First-principles data

When interstitial B diffusion in cubic GaP (path: the lowest for long-range travel, charge -1) is calculated with r2SCAN (remark: a rival form or path lies close; not checked against measurements), the activation volume for migration (positive when the barrier increases with pressure) is 3.4 Å3, the strain derivative of the migration barrier for biaxial strain in the (001) plane (tensile positive), minimum over orientations is -118 meV/%, the biaxial strain sensitivity of the activation energy for migration, (001) plane, tension positive, signed maximum over orientations is 102 meV/%, the minimum strain derivative of the migration barrier over orientations, uniaxial stress along [110] (tensile strain positive) is -98 meV/% and the maximum strain derivative of the migration barrier over orientations, uniaxial stress along [110] (tensile strain positive) is 54 meV/%.

When Se replacing N at a screw-type threading dislocation with a c-type Burgers vector in hexagonal GaN (P6_3mc) ([0001] Burgers vector, [0001] line, energetically preferred core among those found, defect–defect distance along the line 10.4 Å) is calculated with r2SCAN (remark: this method missed its lab check in Si), the defect–dislocation interaction energy, attraction counted as positive, Fermi energy 1.02 eV above the valence band edge is 2.17 eV and the defect–dislocation interaction energy, attraction counted as positive, Fermi energy 2.25 eV above the valence band edge is 2.68 eV.

When the Y-Y pair (Y_Al–Y_Al) in wurtzite AlN (P6_3mc) (charge -1, spin 1/2, about Cs symmetry, nucleus: Y with 5 N at 2.15 to 3.03 Å, part of the defect and with the most spin, mean of 2 alike) is calculated with DD-PBE0 on HSE06 geometries (remark: hardly checked against measurements for such a metal; the orbital term is left out, and may be large; the isotropic part lacks core polarization), the ⁸⁹Y Fermi contact coupling a_iso is -48.7 MHz and the axial component b of the ⁸⁹Y hyperfine tensor (where A∥ = a + 2b) is -11.1 MHz.

When the reaction SiBr3* → SiBr2* + Br* on Mo/Si-terminated tetragonal MoSi2(110) is calculated with harmonic transition-state theory on rev-vdW-DF2 (remark: this method missed its lab check on barriers), the log10 k_fwd (s⁻¹) at 200 °C is 11.1, the log10 k_fwd (s⁻¹) at 300 °C is 11.3, the log10 k_fwd (s⁻¹) at 400 °C is 11.5 and the log₁₀(k_−1/s⁻¹), reverse step, per site with θ = 1 for each reacting adsorbate, T = 300 °C is 7.4.

We ran r2SCAN+rVV10//rev-vdW-DF2 on CH2* on Br-precovered Mo(110), 6.2 Br nm⁻² (A = 1.12 nm²) (remark: the same calculation in rev-vdW-DF2 missed its lab check on clean surfaces) and found that its energy of formation from CH4(g) and H2(g) is 0.37 eV and its change in adsorbate binding energy from the clean surface (positive = weakened, negative = strengthened) is 0.18 eV.

We ran r2SCAN ΔSCF on the Li-C pair (Li_i–C_As) in zinc blende GaAs (F-43m) (charge 0, atom: Li with 1 C at 2.21 Å, 3 As at 2.49 Å and 6 Ga at 2.62 to 2.95 Å, part of the defect) (remark: such values missed their lab check, which had only other elements; one k-point can split like atoms by about 0.3 eV) and found that its Li 1s XPS chemical shift vs. Li on the Ga site (q = -2) is 2.58 eV, its initial-state term of ΔEB(Li 1s) (reference: Li on the Ga site, defect charge -2) is 2.46 eV and its Li 1s XPS shift due to final-state effects (referenced to lithium substituting for gallium in the -2 charge state) is 0.12 eV.

When C at the coincidence interface of Cu(111) with β-Si3N4(0001) (one solute atom per 0.50 nm², matched at 9:1 surface cells, rotated by 0°, Si3N4 strained by -0.3% and -0.3%) is calculated with r2SCAN (remark: this method missed its lab check; an idealized interface, with no sites tried inside the Si3N4; the fracture surfaces are metastable; the conductor would break within itself first; holds only for this coverage, as the guest rebuilds the face; includes a transfer of charge that parted faces wouldn't have), the ΔW_sep per solute atom (Rice-Wang), solute on the Si3N4 fracture surface, negative for embrittlement is -0.88 eV and the change in interfacial work of separation ΔW_sep per area, solute on the Si3N4 side after fracture is -0.28 J m⁻².

When an Au atom occupying a Hf lattice site in HfZrO4 (Pc) (polar orthorhombic phase, Hf and Zr in alternate (001) planes, charge -2, spin 1/2, about C1 symmetry, nucleus: Au with 4 O at 2.09 to 2.24 Å, part of the defect and with the most spin) is calculated with HSE06, the site spin magnetisation (Voronoi-cell integration) is 0.563 electrons, the s-projected spin magnetization within the atom's PAW sphere is -0.015 electrons, the p contribution to the site's PAW-sphere spin magnetisation is -0.005 electrons and the integrated d spin density inside the atomic PAW sphere is 0.583 electrons.

When Si on Cu's site in CuAl2 (I4/mcm) (θ phase structure, 96-site supercell) is calculated with r2SCAN (remark: the lone Si has another site of nearly the same energy), the Bader charge on Si is -2.05 e, the minimum Si-Cu distance is 2.35 Å, the offset Δr(Si) from the lattice site is 0.00 Å, the number of atoms in the first coordination shell around Si is 10, the relaxation volume is 4.3 Å3 and the minimum eigenvalue of the force-dipole tensor is 2.2 eV.

When an intermediate of the gas-phase oxidative addition Ru(acac)2(CO) + HI → RuH(acac)2I(CO) (singlet, with both the old and the new bonds; acac: acetylacetonate) is calculated with ωB97M-V//ωB97X-D3(BJ) (remark: not checked against measurements), the relative enthalpy ΔH at 298 K (isolated reactants taken as zero) is -38.8 kJ mol⁻¹.

When 2H-MoSe2:O (P63/mmc, [O] = 6.7×10²⁰ cm⁻³, 2.08% of Se sites) (layered crystal in bulk form, neutral dopant superlattice, r2SCAN+rVV10 cell parameters of the undoped host, SOC excluded) is calculated with LAK on r2SCAN+rVV10 geometries (remark: not checked against measurements), the number of free charge carriers in the host bands per impurity atom is 0.00.

When the Se-N pair (Se_Si–N_Si) in diamond cubic Si (Fd-3m) (N↑ − N↓ equivalent to 0 μB at q = +1 and 1 μB at q = 0) is calculated with r2SCAN (remark: depends on the cell's size; such energies were too low in their lab check), the Franck-Condon photoionization energy for electron release from charge 0 is 0.08 eV, the vertical emission energy for radiative capture of a hole by the defect in charge state 0 is 0.69 eV and the vertical excitation energy from the VBM to the defect level, initial charge state +1 is 0.73 eV.

When a C atom (in C2H8N, which has no bond to the surface; bonded to 3 H and N; one of 2 alike) of reacted HNMe2 (turned into C2H8N (with H from the slab, with no bond to the surface)) on OH-terminated α-Al2O3(0001) with terminal and bridging OH densities of 5.1 and 5.1 nm⁻², respectively (θ = 0.73 nm⁻²) is calculated with r2SCAN ΔSCF on r2SCAN+rVV10 geometries (remark: not checked against measurements; other products may be lower), the C 1s binding-energy shift relative to gas-phase HNMe2 (C bonded to 3 H and N) is 1.15 eV, the initial-state part of the C 1s shift (relative to C bonded to 3 H and N in gaseous HNMe2) is 1.97 eV and the final-state (screening) part of the C 1s shift (relative to C bonded to 3 H and N in gaseous HNMe2) is -0.82 eV.

When interstitial H near the interfaces of the HfO2/SiO2/Si(110) structure (1.8 Å into the amorphous SiO2 from interface 1, the upper (110) face of Si against SiO2, bonded to 1 O at charge +1, bonded to 1 Hf + 1 Si at charge -1, Fermi level at the VBM of Si, against H2 molecules) is calculated with HISS (remark: one site in one model; the H stays a proton, with its electrons on the stack's own atoms; not checked against measurements), the E^f (q = 0) is 1.54 eV.

We ran r2SCAN on an H atom (neighbours In at 1.80 Å (which has 5 O), In at 2.22 Å (4 O); nearest O at 2.48 and 2.70 Å; H at 2.28 Å) at an O vacancy holding two H (charge 0; as two H on metals; the missing O was bonded to 4 In; nearest metals In at 2.1 Å, In at 2.2 Å, In at 2.3 Å, In at 2.4 Å and Ga at 3.2 Å) in a-In–Ga–Zn–O with cation ratio In:Ga:Zn = 4:1:1 (remark: such values missed their lab check, which had only other elements; a learned potential made the glass) and found that its C_Q(²H) is 0.053 MHz and its η (EFG) is 0.24.

We ran HSE06 ΔSCF on r2SCAN+rVV10 geometries on a surface O atom (bonded to 2 Hf, and to Si of the adsorbate; level with the adsorbate-free surface's top heavy atom) beside intact adsorbed SiF4 on bare monoclinic-phase HfO2 (001) substrate (θ = 0.95 nm⁻²) (remark: its lab check passed, but had no case like this; the surface is metastable, as it has a lower form; at best metastable, as a reacted form is lower; a bond of the surface opens) and found that its O 1s BE (vs. E_vac of the adsorbate-free surface, one-point calibration to experiment) is 537.43 eV and its XPS chemical shift of O 1s from the substrate component is 1.39 eV.